DFT results

PBEsol ΔSCF on r2SCAN+rVV10 geometries run on pristine ruthenium (0001) substrate, S atom (bonded to H and C, and to 2 Ru of the surface) of intact adsorbed PhSH, coverage 0.99 per nm² (remark: its lab check passed, but had no case like this; at best metastable, as a reacted form is lower) finished: sulfur 2p3/2 electron binding energy below the Fermi level after calibration against a single experimental peak = 164.15 eV
HSE06 ΔSCF on r2SCAN+rVV10 geometries run on β-Si₃N₄ (0001) with surface densities of 6.0 nm⁻² for NH₂ and 6.0 nm⁻² for NH, S atom (bonded to N and Si of the surface; accepting an H bond from N) of reacted atomic S (turned into H2NS (with NH2 from the slab, on Si)), coverage 0.67 per nm² (remark: its lab check passed, but had no case like this; other products may be lower) finished: S 2p3/2 binding energy (referenced to the vacuum level of the adsorbate-free surface, calibrated to one measured line) = 166.84 eV
PBEsol ΔSCF on r2SCAN+rVV10 geometries run on Mo(110) slab with a p(2×1) array of O adatoms in threefold-coordinated hollows (½ monolayer), S atom (bonded to 2 H, and to Mo of the surface) of intact adsorbed H2S, coverage 0.89 per nm² (remark: at best metastable, as a reacted form is lower) finished: sulfur 2p3/2 electron binding energy below the Fermi level after calibration against a single experimental peak = 164.04 eV
r2SCAN ΔSCF on r2SCAN+rVV10 geometries run on silicon (100) surface (2×1) whose dimers each carry one hydrogen atom and one OH group, with all the groups on the same side of the row, S atom (in CH4O2S, which has no bond to the surface; bonded to 2 O and C) of reacted MeSO3H (split into CH4O2S (with no bond to the surface) and O (on Si)), coverage 0.85 per nm² (remark: its lab check passed, but had no case like this; other products may be lower) finished: S 2p3/2 binding energy (referenced to the vacuum level of the adsorbate-free surface, calibrated to one measured line) = 170.75 eV
HSE06 ΔSCF on r2SCAN+rVV10 geometries run on hydroxyl-covered monoclinic HfO₂(1̄11) with OH densities of 2.3 nm⁻² (terminal) and 2.3 nm⁻² (bridging), S atom (bonded to H and C, and to Hf of the surface; donating an H bond to O) of intact adsorbed MeSH, coverage 0.76 per nm² (remark: its lab check passed, but had no case like this) finished: S 2p3/2 binding energy (referenced to the vacuum level of the adsorbate-free surface, calibrated to one measured line) = 168.48 eV
r2SCAN ΔSCF on r2SCAN+rVV10 geometries run on pristine rhodium (111) substrate, S atom (bonded to C, and to Rh of the surface) of intact adsorbed COS, coverage 1.01 per nm² (remark: its lab check passed, but had no case like this; at best metastable, as a reacted form is lower) finished: sulfur 2p3/2 electron binding energy below the Fermi level after calibration against a single experimental peak = 163.53 eV
PBEsol ΔSCF on r2SCAN+rVV10 geometries run on a-SiO₂ (4.1 OH/nm²), S atom (in a molecule with no bond to the surface; bonded to H and C; accepting 2 H bonds from O) of intact adsorbed HexSH, coverage 0.69 per nm² (remark: its lab check passed, but had no case like this; one small patch, and a learned potential made the glass; the surface is metastable, as it has a lower form) finished: S 2p3/2 binding energy (referenced to the vacuum level of the adsorbate-free surface, calibrated to one measured line) = 169.16 eV
r2SCAN ΔSCF on r2SCAN+rVV10 geometries run on pristine iridium (111) substrate, S atom (bonded to H and C, and to Ir of the surface) of intact adsorbed MeSH, coverage 0.98 per nm² (remark: its lab check passed, but had no case like this) finished: sulfur 2p3/2 electron binding energy below the Fermi level after calibration against a single experimental peak = 163.73 eV
PBEsol ΔSCF on r2SCAN+rVV10 geometries run on bare RuAl(110) surface, S atom (in C4H9S; bonded to C, and to 2 Ru of the surface) of reacted BuSH (split into C4H9S (on Ru) and H (on Ru)), coverage 1.00 per nm² (remark: its lab check passed, but had no case like this; other products may be lower) finished: sulfur 2p3/2 electron binding energy below the Fermi level after calibration against a single experimental peak = 162.39 eV
r2SCAN ΔSCF on r2SCAN+rVV10 geometries run on bare TiN(100) surface, S atom (bonded to H and C, and to Ti of the surface) of intact adsorbed EtSH, coverage 0.86 per nm² (remark: its lab check passed, but had no case like this) finished: sulfur 2p3/2 electron binding energy below the Fermi level after calibration against a single experimental peak = 164.35 eV
PBEsol ΔSCF on r2SCAN+rVV10 geometries run on bare W(110), S atom (bonded to 4 W of the surface) of reacted H2S (split into S (on W) and 2 × H (on W)), coverage 0.88 per nm² (remark: its lab check passed, but had no case like this; other products may be lower) finished: sulfur 2p3/2 electron binding energy below the Fermi level after calibration against a single experimental peak = 162.02 eV